Calculated properties

SiHMe3 adsorbed on bare wurtzite ZnO(10-10), coverage 0.75 per nm², reacted: split into SiC3H9 (on O) and H (on Zn), 1 Si-H bond opened | ωB97M-V//r²SCAN+rVV10 (remark: not checked against measurements; other products may be lower) | adsorption energy with surface reaction, referenced to the gas-phase molecule (exothermic negative): -1.86 eV
amorphous ternary oxide containing indium and gallium in a mole ratio of 1 to 2, In atom (bonded to 6 O at 2.12 to 2.31 Å), defect-free, melt-quenched sample 3 | HSE06 on r²SCAN geometries (remark: such values missed their lab check, which had only other elements; a learned potential made the glass) | ¹¹⁵In quadrupolar coupling constant C_Q: 248 MHz
zinc-blende SiGe, antimony-oxygen pair (Sb_Si–O_i), ordered alloy, q = -1 | r2SCAN (remark: such values missed their lab check; one k-point can split like atoms by about 0.3 eV) | Ge 2p BE(defective) − BE(pristine), initial state only, 2-atom mean for the higher-valued of 2 kinds of site at 3.7 Å from the defect centre: -0.51 eV | initial-state chemical shift of the germanium 2p binding energy for one atom 3.9 Å from the centre of the defect, referenced to the perfect lattice: -0.07 eV | initial-state chemical shift of the silicon 2p binding energy for one atom 4.1 Å from the centre of the defect, referenced to the perfect lattice: -0.15 eV | initial-state chemical shift of the silicon 2p binding energy for one atom 5.0 Å from the centre of the defect, referenced to the perfect lattice: -0.07 eV | mean initial-state Ge 2p binding energy shift of 2 atoms at 5.0 Å from the defect centre, relative to the pristine crystal: -0.64 eV | mean initial-state Si 2p binding energy shift of 2 atoms at 5.1 Å from the defect centre, relative to the pristine crystal: -0.08 eV
Ga dangling bond (backed by two As and one O) with added O near the interface of Al2O3 on cation-terminated In0.5Ga0.5As(001), In0.5Ga0.5As side, 0.4 Å from interface 1, i.e. the upper (001) face of In0.5Ga0.5As with cation termination meeting Al2O3 | r2SCAN (remark: one site in one model; the site was built around H, so may be tight; a lower structure may be missing; the passivant also bonds to other atoms; not checked against measurements) | binding energy of O relative to a free O atom (positive if bound), charge state +1 before and after binding: 4.80 eV | binding energy of O relative to a free O atom (positive if bound), charge state 0 before and after binding: 4.40 eV | binding energy relative to an isolated O atom (positive if bound) with the Fermi level at the valence band maximum of In0.5Ga0.5As: 4.80 eV | energy released on binding a free O atom with the Fermi level in the middle of the In0.5Ga0.5As band gap: 4.80 eV
amorphous ternary oxide containing indium and gallium in a mole ratio of 1 to 1, O atom (of those within 4 Å) whose 1s level changes most at an O vacancy (charge 0) | LAK ΔSCF on r²SCAN geometries (remark: not checked against measurements; a learned potential made the glass; some sites may ionize in a larger cell; some sites aren't minima in HSE06; some sites include a lasting rearrangement of the glass) | O 1s XPS binding energy shift from the oxygen average of the defect-free film, mean of the 3 sites coordinated to 2 In and 2 Ga: 0.07 eV | O 1s ⟨ΔEb⟩ over the 3 sites with bonds to 3 In (zero at the mean O binding energy of the film without defects): -0.53 eV | O 1s XPS binding energy shift from the oxygen average of the defect-free film, mean of the 3 sites coordinated to 3 In and 1 Ga: -0.07 eV | O 1s XPS binding energy shift from the oxygen average of the defect-free film, mean of the 5 sites coordinated to 1 In and 2 Ga: -0.20 eV
breaking of the Hf-O bond in a cluster model of HfO2, HfF3-OHf(OH)3, on reaction with HCl in the aqueous phase, extra explicit H2O: 3, etchant: 1 mol/L, preassociated, pathway: metal binds incoming ligand first | LC-ωPBE-D3(BJ)/SMD//B3LYP-D4 (remark: this method missed its lab check; the change with temperature is unreliable; the metal has fewer neighbors than in many solids, so may react far more easily than its film; the metal may hold too few waters; ωB97M-V's barriers on metals are below measured ones; forms with a further bridge, which can be much lower, were left out) | log10 of the Eyring rate constant per bond (s⁻¹) at 80 °C and 1 M preassociated etchant: 3.0
bare monoclinic ZrO2(-111), ordered monolayer of the carboxylic acid C7HF5O2 (R-COOH → RCOO* + H*, R = pentafluorophenyl, H* on a surface anion), 2.25 molecules per nm², 1 per cell | r²SCAN+rVV10 on rev-vdW-DF2 geometries (remark: this kind of calculation missed its lab check; such changes were mostly too negative) | change in work function after coating, taken as the vacuum-level step with band bending neglected: -0.38 eV
reaction Ru(cod)(CO)3* → Ru(cod)(CO)2* + CO* on Ru(0001) precovered with 1.3 cod per nm², 1.59 nm² cell, cod: 1,5-cyclooctadiene | harmonic transition-state theory on optB88-vdW//rev-vdW-DF2 (remark: the same calculation in rev-vdW-DF2 missed its lab check on clean surfaces' barriers; no saddle, as the path falls straight to the products; may be too fast, as any rise to the separated fragments isn't counted) | log10 of the reactive sticking coefficient at 300 °C, neglecting site blocking by the layer: 0.0
zircon-type ZrSiO4, iridium incorporated on the silicon sublattice (IrSi), under the most favourable growth conditions for the dopant, Δμ_Ir = -0.66 eV and Δμ_Si = -7.11 eV relative to the elemental phases | r²SCAN with HSE06 band edges (remark: an unsure finite-size correction; not converged with the cell's size; not checked against measurements) | formation energy in the -5 charge state with the Fermi level at the valence band maximum: 28.02 eV
argutite (GeO2), fluorine-vacancy pair (FO–VO), charge 0, spin 1/2, about C2v symmetry, nucleus: O with 3 Ge at 1.85 to 1.87 Å, 1.87 Å from the atom with the most spin, mean of 2 alike | r²SCAN on HSE06 geometries (remark: in a test radical the isotropic part was over 25% off the all-electron value) | Fermi contact hyperfine coupling a_iso of ¹⁷O: -57.0 MHz | anisotropic ¹⁷O hyperfine coupling constant b (A∥ = a + 2b): -8.30 MHz
AlN(0001), with OH on three in four of the top Al atoms and H2O on the rest, band of the torsion of OH2 bonded to Al (mixed with the Al-O stretch of OH bonded to Al; one mode per cell), 1.0 nm² cell | rev-vdW-DF2 (remark: not checked against measurements; the slab has an unscreened polarization field) | IR band intensity per simulation cell (electric field along the surface normal): 30 km/mol
gas-phase dissociative ionization e⁻ + Te(NH2)(OtBu) → Te(NH2)⁺ + OtBu + 2 e⁻ | r²SCAN-D4//ωB97X-D3(BJ) (remark: not checked against measurements; a ground state's spin is unsure) | 0 K thermochemical limit for the reaction: 10.28 eV
hexagonal WC in P-6m2, randomly distributed substitutional Ti on W sites, concentration 6% on the tungsten sublattice, 2.9 per 100 sites overall | r²SCAN on PBEsol geometries | Fermi-level DOS per atom: 0.21 states/(eV atom)
InN (P63mc) with Se on 6.25% of the N sites (2.0×10²¹ cm⁻³), periodic array of neutral dopants, at the undoped r2SCAN lattice, no spin-orbit coupling | TASK on r²SCAN geometries (remark: not checked against measurements) | Fermi level relative to the conduction band minimum in the rigid-band model of the undoped host with the same number of electrons: 2.061 eV | D(EF) for rigid bands of the pure host at matched electron density: 2.7e+21 per eV per cm³
MoSi2, step along [1-10] on the (110) surface, C11b structure, unreconstructed, one layer high, from the vicinal (3 3 -2) surface with terraces 11.7 Å wide, lowest-energy edge termination in PBEsol at midway chemical potentials, whose least coordinated atom is Si with 5 neighbours, with 1 more Si atom per period than the crystal and its terraces would have | r²SCAN+rVV10 on rescaled PBEsol geometries (remark: this method missed its lab check) | step formation energy per period at chemical potentials midway between the elemental limits: 272 meV | step energy per unit length at chemical potentials midway between the pure-element limits: 60.2 meV/Å | step formation energy per period in the Mo-rich limit (μ_Mo of pure Mo): 639 meV | step formation energy per period in the Si-rich limit (μ_Si of pure Si): -95 meV
GaN, zinc interstitial (Zn_i), charge-neutral | PBEsol | shortest Zn–N interatomic distance: 1.99 Å | radial force constant of the shortest Zn–N pair: 7.4 eV/Å² | distance from Zn to each of its 2nd to 3rd closest N neighbors: 2.16 Å | Zn–N stretching force constant for the 2nd to 3rd nearest N atoms: 2.6 eV/Å² | shortest Zn–Ga interatomic distance: 2.20 Å | radial force constant of the shortest Zn–Ga pair: 12.3 eV/Å²
gas-phase reaction (CH3C5H4)Rh(C6H8) + N2H4 → Rh(NH2NH)(C6H8) + CH3C5H5, MeCpH: 1-methylcyclopentadiene, chd: 1,3-cyclohexadiene | ωB97X-D3(BJ) | ΔS_rxn at 298 K and 1 bar: 22.1 J/(mol K) | zero-point energy difference (products minus reactants): -3.1 kJ/mol
(01-12) GaF3 with one additional GaF3 unit, reaction Ga(OCH3)* + F* + Si(CH3)3(OCH3)(g) → Ga(OCH3)2* + SiF(CH3)3(g) at the added Ga atom (originally bonded to 6 F), simulation cell with a 2.01 nm² cross-section parallel to the surface | RPBE//r²SCAN+rVV10 (remark: not checked against measurements; a state may be metastable) | reaction energy of ligand uptake: -0.51 eV
TiN in Fm-3m, periodically ordered alloy containing 1 Zr_Ti per 8 Ti lattice sites, neutral Ti7ZrN8 cell of symmetry Fm-3m | r2SCAN (remark: good to about 1 Å³) | volume change per Zr atom relative to the pure host: 5.7 Å³
bare 4H-SiC(11-20), S atom (in SH; bonded to H, and to Si of the surface) of reacted H2S (split into SH (on Si) and H (on C)), coverage 0.93 per nm² | r²SCAN on r²SCAN+rVV10 geometries (remark: other products may be lower) | ground-state QTAIM charge of S: -0.74 e | S Bader charge (core-hole state, incl. hole charge): -0.44 e | Bader electrons gained by the adsorbate upon core-hole creation (overestimates the charge transfer): 0.33
hydrogenated amorphous silicon carbide (SiC:H) with 42% H (modelled as Si40C44H60), reaction Si-CH3 + HBr → Si-Br + CH4 of one molecule with one Si-CH3 bond, at one 1.88 Å bond picked for a low transition state, with the attacked Si bonded to 4 C, and the leaving C to 3 H and 1 Si at angles of 106°, 108° and 120° to the bond | transition-state theory on r²SCAN+rVV10 (remark: not checked against measurements; the glass is a bond-switching model; no tunnelling or back reaction) | log10(A/s⁻¹) at 900 °C (ZPE term included in A): 13.1
amorphous ternary oxide containing indium and gallium in a mole ratio of 1 to 5, Ga atom (bonded to 5 O at 1.90 to 1.98 Å), defect-free, melt-quenched sample 7 | HSE06 on r²SCAN geometries (remark: such values missed their lab check; a learned potential made the glass) | quadrupole interaction constant C_Q of the ⁷¹Ga nucleus: 14.2 MHz
a shorted capacitor of tetragonal (P4mm) PbTiO3 (001) on SrO-ended SrRuO3(001) and under Al(001), 17 cation planes thick, ending in TiO2, cubic perovskite SrRuO3 and fcc Al strained to fit the film, abrupt single-domain model, polarized away from the top interface, at the interface that the polarization points toward | r²SCAN+rVV10 (remark: not checked against measurements; an electrode reconstructed) | Ti(film)–Sr(electrode) contacts per unit interface area: 26.6 per nm² | minimum d(Ti–Sr) across the interface (film Ti, electrode Sr): 3.45 Å | average Ti(film)–Sr(electrode) contact distance: 3.45 Å | Pb(film)–Sr(electrode) contacts per unit interface area: 6.6 per nm² | minimum d(Pb–Sr) across the interface (film Pb, electrode Sr): 4.00 Å | average Pb(film)–Sr(electrode) contact distance: 4.00 Å
MgO, zirconium incorporated on the magnesium sublattice (ZrMg), q = +1, S = 1/2, n_def = 1 × 10²⁰ cm⁻³, no scattering by free electrons or holes | HSE06 (partly with r²SCAN force constants) + T-matrix and Boltzmann transport (remark: the same calculation in r2SCAN missed its lab check on dopants that give free carriers; the defect's scattering is probably a little low; leaves out scattering by the defect's spin or reorientation) | lattice thermal conductivity at 300 K with defect scattering from force-constant changes only: 45.8 W/(m K)
defect complex of C_O and F near the interface of amorphous Al2O3 on amorphous InGaZnO4, d_int = 6.3 Å (in a-InGaZnO4, from interface #2) | HISS (remark: one site in one model; includes a wider rearrangement of the stack; a lower state of another sort isn't counted; an unsure charge correction; its depth differs with its charge; not checked against measurements) | ΔE_pass relative to F2 molecules, EF at mid-gap of a-InGaZnO4 (negative = exothermic): -1.65 eV | reaction energy of passivation by HF with release of 1/2 H2, Fermi level at midgap of amorphous InGaZnO4 (negative = exothermic): 1.39 eV
amorphous Ga-Zn oxide (Ga:Zn = 5:1), O atom (neighbours Ga at 1.83 Å (which has 4 O), Ga at 1.87 Å (5 O), Ga at 1.88 Å (4 O)), defect-free, quenched sample 4, 1 eV broadening, energy scale calibrated to ZnO's measured peak | r²SCAN with a full core hole (remark: not checked against measurements; a learned potential made the glass) | O K-edge XANES peak height (absolute cross section, peak 1 of 2): 1.56 Mb | maximum cross-section σ_max of O K-edge absorption peak 2 of 2: 0.89 Mb
zinc-blende GaSb in F-43m, Be on Ga's site next to a vacancy of Sb, charge 0, Cs symmetry, atom: the defect's Be, with 3 Sb as neighbours | r2SCAN | single-atom spring constant k_max along the stiffest direction with all other atoms clamped: 8.34 eV/Å² | middle eigenvalue of the on-site force-constant matrix with all other atoms held fixed: 8.31 eV/Å² | self-force constant along the softest principal axis with the rest of the lattice frozen: 2.09 eV/Å²
InAs (F-43m) with Hg on 3.12% of the In sites (5.6×10²⁰ cm⁻³), periodic array of neutral dopants, at the undoped r2SCAN+rVV10 lattice, no spin-orbit coupling | HSE06 on r²SCAN geometries (remark: not checked against measurements) | number of free holes per dopant atom: 1 | calculated band gap of the pristine host: 0.381 eV
5-layer WS2 in AbA BaB CbC BaB AbA stacking, stacking listed bottom to top, anions in uppercase | optB86b-vdW (remark: not checked against measurements; this method probably binds layers somewhat too strongly) | interlayer E_bind (per interface): 25.26 meV/Å²
near-interface Al-Sn bond in amorphous Al2O3/SnO(001), 0.7 Å into the SnO from interface 1, total charge 0, reaction: Al-Sn + HCl → Al-Cl + H-Sn | HISS + transition-state theory with a kT/h prefactor (remark: one path at one site in one model; not checked against measurements) | log10 kf (kf in s⁻¹, ZPE-corrected) at 125 °C: -2.0 | log10 kf (kf in s⁻¹, ZPE-corrected) at 400 °C: 4.3 | log10 of the ZPE-corrected reverse rate constant in s⁻¹ at 125 °C: 3.4 | log10 of the ZPE-corrected reverse rate constant in s⁻¹ at 400 °C: 7.5
an extra C atom in amorphous TiSi, in one cell, at the most stable site, with nearby atoms Ti 2.06, Ti 2.10, Ti 2.13, Ti 2.19, Ti 2.19, Ti 2.21 Å away, without zero-point energy | r2SCAN (remark: not checked against measurements; a site's energy may be too low, if the glass itself settled; a most stable site has a host atom moved to another place, and a lower one may have been missed; a learned potential made the glass) | per-atom solution energy at the ground-state site, relative to diamond: -0.70 eV
the gas-phase protolysis HfH3Cl + H2 → HfH4 + HCl | CCSD(T)//ωB97X-D3(BJ) (remark: the same calculation in ωB97M-V missed its lab check on transition metals' reaction enthalpies) | ΔrH(298 K): 216.1 kJ/mol